First-principles data

Compound & Symmetry & System & Theory & Work function [eV] \\
\hline
Ti2Al & I4/mcm & (112) surface & r2SCAN & 4.08 \\